Calculated properties

With HSE06+D3, we obtain for a 2D slab of ordered Hf$_{0.8}$Zr$_{0.2}$SSe (space group Cm, #8) (2 layers) a calculated electronic band gap of 1.4 eV.

With HSE06 hybrid DFT, we obtain for thallium(I) hexafluoroantimonate(100) (space group C2/m, #12) (3.8 Å film) a calculated electronic band gap of 6.0 eV.

With r2SCAN meta-GGA, we obtain for V$_{8}$Pt (space group I4/mmm, #139) a calculated electronic band gap of 0.0 eV.

With HSE06 hybrid DFT, we obtain for the (001) surface of Ca2SiO4 (space group C2/c) (11.9 Å film) a calculated electronic band gap of 5.5 eV.

With SCAN+rVV10, we obtain for Ta$_{3}$Mo$_{4}$(0001) (space group R$\bar{3}$m, #166) (6.5 Å film) a calculated electronic band gap of 0.0 eV.

With HSE06 hybrid DFT, we obtain for the (110) surface of HfPdCu (space group I4mm) (7.1 Å film) a calculated electronic band gap of 0.0 eV.

Calculations on ordered In$_{0.6}$Al$_{0.4}$P$_{0.4}$As$_{0.6}$(100) (space group Imm2, #44) (4.1 Å film) with r2SCAN meta-GGA yield a calculated electronic band gap of 2.0 eV.

Calculations on Mo$_{4}$Ru$_{5}$Rh$_{3}$Co$_{4}$ (space group Fmm2, #42) with HSE06 hybrid DFT yield a calculated electronic band gap of 0.0 eV.

With HSE06 hybrid DFT, we obtain for a slab cut parallel to the (0001) plane of Pt$_{2}$Cu (about 13 Å thick, with Au for the outermost Pt) a calculated electronic band gap of 0.0 eV.

Calculations on the (100) surface of SrPdZnGa2 (space group I-4m2) (8.7 Å film) with HSE06 hybrid DFT yield a calculated electronic band gap of 0.0 eV.

Calculations on HgPbO$_{3}$(11$\bar{2}$0) (space group R$\bar{3}$, #148) (5.8 Å film) with MS1 yield a calculated electronic band gap of 1.0 eV.

Calculations on a (100) film of Sc2ZrIn (about 13 Å thick ({110} on the underlying tetragonal axes), with Li for the outermost Sc) with HISS yield a calculated electronic band gap of 0.0 eV.